{"formula": "AlH2(N(CH3)3) adsorbed on Al/Cu-terminated θ-CuAl2(101)", "xc": "optB88-vdW//rev-vdW-DF2", "remark": "the same calculation in rev-vdW-DF2 missed its lab check", "E_form using solid Al and CH4, NH3 and H2 gases as references [eV]": 1.25}
{"formula": "free-standing ZrO2 slab (parent phase: monoclinic P21/c, orientation: (001), cation layers: 6)", "case": "2×1 cell, bare, doped with 2 In for Zr and 1 O vacancy per 54 Å² cell, dopants in the second cation layer", "xc": "r²SCAN+rVV10", "remark": "not checked against measurements", "solution energy per indium atom from bixbyite In2O3, releasing monoclinic ZrO2 [eV per In]": 0.630, "dopant-induced shift in the vacuum-level step ΔE_vac (dopant side minus far side) [eV]": -1.12}
{"formula": "monoclinic HfO2", "sg": "P21/c", "case": "Si on Hf's site next to W on Hf's site, net spin 1 μB at charge -1 and 2 μB at charge -2, in a metastable form at charge -2", "xc": "HSE06", "remark": "may be a broken-symmetry spin state; such barriers missed their lab check, and real ones can be far lower", "classical electron capture barrier at charge -1 from the configuration coordinate diagram [eV]": 0.03, "electron capture barrier from Marcus theory (initial charge state -1) [eV]": 0.04}
{"formula": "Si dangling bond (backed by three C) with As in place of the Si near the interface of nitrided SiO2 on the polar faces of 4H-SiC", "case": "0.7 Å into the 4H-SiC from interface 1, the Si face, (0001), of 4H-SiC against nitrided SiO2", "xc": "r2SCAN", "remark": "one site in one model; not checked against measurements", "passivation reaction energy (negative if exothermic) exchanging atoms with grey As and Si (Fermi level at mid-gap of 4H-SiC) [eV]": 0.10}
{"formula": "a parallel bilayer of GaSe-type InS on ZrSe2 midway between AbC AbbA and AbC BccB stacking", "case": "sites lettered from the bottom, anions in capitals, strained to a common lattice", "xc": "LDA", "remark": "not checked against measurements", "energy relative to AbC AbbA stacking [meV per unit cell]": 31.05, "distance from the top atomic plane of the lower layer to the bottom atomic plane of the upper layer [Å]": 2.985, "potential step (top vacuum minus bottom vacuum) [mV]": 6.6}
{"formula": "reaction Ir(cod)(Cp)* → Ir(Cp)* + cod* on Ir(100)", "case": "cod: 1,5-cyclooctadiene", "xc": "rev-vdW-DF2", "remark": "this method puts whole depositions too far uphill", "reaction energy with each species adsorbed separately [eV]": -3.32}
{"formula": "rutile SnO2", "case": "O self-interstitial (O_i), net spin 1 μB at charge +1 and 0 μB at charge 0", "xc": "HSE06", "remark": "the carrier changes its orbital on the way; such barriers missed their lab check, and real ones can be far lower", "classical electron capture barrier at charge +1 from the configuration coordinate diagram [eV]": 0.01, "electron capture barrier from Marcus theory (initial charge state +1) [eV]": 0.03, "hole capture barrier from Marcus theory (initial charge state 0) [eV]": 0.06}
{"formula": "non-crystalline InGaZnO4 formed by cooling at 3 kelvin per picosecond", "case": "O atom (bonded to 3 In and 1 Ga; 3.10 Å from the defect) at interstitial H (charge +1; as a hydroxyl; nearest metals In at 2.6 Å, In at 2.6 Å, In at 2.6 Å, Zn at 2.7 Å and Zn at 3.0 Å)", "xc": "r2SCAN", "remark": "not checked against measurements; a learned potential made the glass; without the cell's charged background, about 0.2 eV higher per unit of positive charge; with the core hole its sign may differ", "O 1s binding energy shift without final-state effects, relative to the O average in the defect-free film [eV]": 0.47, "initial-state ΔBE(O 1s) vs. the same atom without the defect [eV]": -0.01}
{"formula": "splitting of adsorbed SiCl2OCH3 into adsorbed SiClOCH3 and one chlorine adatom on the silicon-terminated (210) face of HfSi (axis lengths b < c < a)", "xc": "optB88-vdW//rev-vdW-DF2", "remark": "not checked against measurements", "reaction energy with each species adsorbed separately [eV]": -0.17}
{"formula": "Ga dangling bond (backed by two As and one O) with Si in place of the Ga near the interface of Al2O3 on Ga-terminated GaAs(001)", "case": "0.7 Å into the GaAs from interface 1, the upper cation-terminated (001) face of GaAs against Al2O3", "xc": "r2SCAN", "remark": "one site in one model; one charge is only metastable; the same calculation in HSE06 missed its lab check", "thermodynamic charge transition level ε(0/-1) referenced to the GaAs valence band maximum [eV]": 2.12}
{"formula": "amorphous In-Ga-Zn oxide (In:Ga:Zn = 3:2:1)", "case": "O atom (bonded to 3 In; 3.48 Å from the defect) at an O vacancy with one H 2.4 Å away (charge -1; as H on metal; the missing O was bonded to 1 In, 1 Ga and 2 Zn; the metals nearest to the vacant site are In at 1.7 Å, In at 1.9 Å, Ga at 2.5 Å, In at 2.5 Å and In at 3.4 Å)", "xc": "r2SCAN", "remark": "not checked against measurements; a learned potential made the glass; it may ionize in a larger cell; metals trap two of the electrons, and in HSE06 such forms are almost never as stable as charge +1; without the cell's charged background, about 0.2 eV higher per unit of positive charge; with the core hole its sign may differ", "O 1s binding energy shift without final-state effects, relative to the O average in the defect-free film [eV]": -0.85, "initial-state ΔBE(O 1s) vs. the same atom without the defect [eV]": -0.20}
{"formula": "N2 molecule at an interstitial site in amorphous InGaZnO with an In:Ga:Zn ratio of 5:1:6", "xc": "HSE06", "remark": "a learned potential made the glass; not checked against measurements; a lower hop is often missed; one hop doesn't show how mobile it is", "N2 migration barrier standard deviation (lowest single hop per site, over sites next to voids, defect charge 0) [eV]": 0.36}
{"formula": "an O dangling bond (backed by two Al) near the interface of amorphous Al2O3 on monolayer MoS2", "case": "1.7 Å into the amorphous Al2O3 from interface 1, total charge 0, reaction: O-H + H′2 → O-H′ + HH′", "xc": "HISS", "remark": "one path at one site in one model; an end point may not be fully relaxed; not checked against measurements", "energy of the activated complex (ref. charge-neutral passivated site alone and free H2) [eV]": 1.40, "E_FS relative to isolated neutral passivated site + H2(g) [eV]": 0.13}
{"formula": "amorphous Ga-Zn oxide (Ga:Zn = 1:2)", "case": "O atom (bonded to 4 Zn; 3.34 Å from the defect) at interstitial H (charge +1; as a hydroxyl; nearest metals Zn at 2.3 Å, Zn at 2.4 Å, Ga at 2.6 Å, Zn at 2.7 Å and Zn at 3.1 Å)", "xc": "r2SCAN", "remark": "such values missed their lab check; a learned potential made the glass; includes a lasting rearrangement of the glass; the sign means little, as η is near 1", "¹⁷O quadrupole coupling C_Q (eQV_zz/h) [MHz]": -1.68, "EFG asymmetry parameter η": 0.93}
{"formula": "interstitially dissolved nitrogen just under the stepped (10-15) face of ruthenium", "case": "1.0 N atoms/nm², most stable site up to 2.15 Å deep", "xc": "RPBE on rescaled rev-vdW-DF2 geometries", "remark": "the same calculation in rev-vdW-DF2 missed its lab check on pure metals", "N absorption energy E_abs referenced to gas-phase NH3 − 3/2 H2 (negative values are exothermic) [eV]": 1.57, "energy relative to adsorbed N [eV]": 1.70}
{"formula": "CH2CH2OH adsorbed on Mo(110) precovered with 1.8 CH2CHCHCH2 per nm²", "case": "1.12 nm² cell", "xc": "r²SCAN+rVV10//rev-vdW-DF2", "remark": "the same calculation in rev-vdW-DF2 missed its lab check on clean surfaces; the layer has a lower arrangement that the search missed", "E_form (ref. CH4(g), H2O(g), H2(g)) [eV]": 1.12, "adsorption energy difference from the bare surface (positive if weaker) [eV]": 0.21}